First-principles data

We ran GGA-PBEsol on the (011) surface of Co2NiGe2 (space group Pmma) (no spin) and found that its vacuum work function is 4.81 eV.
When Mo2N (phase not stated) is measured, the work function is 5.33 eV. We ran r2SCAN+rVV10 on the Mo₂N(101) surface (space group No. 141) and found that its vacuum work function is 3.95 eV.
We ran r²SCAN on the Pd₅ScSb(112) surface (space group No. 123) and found that its vacuum work function is 4.62 eV.
When the MgCu2-type Al₂Sr(111) surface is calculated with r²SCAN, the vacuum work function is 2.22 eV.
When the TaTe₅(021) surface (space group No. 63) is calculated with vdW-DF3-opt2, the vacuum work function is 4.61 eV.
When the Cu₂YGe₂(116) surface (space group No. 139) is calculated with r²SCAN, the vacuum work function is 4.03 eV.
We ran r²SCAN on the ThAsTe(001) surface (space group No. 129) and found that its vacuum work function is 4.44 eV.
When the CoTcTi₂(221) surface (space group No. 225) is calculated with r²SCAN, the vacuum work function is 3.95 eV.